SnAu6Ag5 in No. 71
functional: DFT (r2SCAN)
Sn 5p electron count per atom (filled states): 3.0
centroid of the occupied Sn 5p PDOS (E_F = 0): -4.10 eV